DFT results

PBEsol gives SnSiGe2 [Cm] (ordered, space group Cm, 44% unlike pairs) (remark: doubtful: it includes the strain energy of another functional's geometry) a total energy minus that of the Cm configuration in which 61% of pairs are unlike of 16.58 meV atom⁻¹.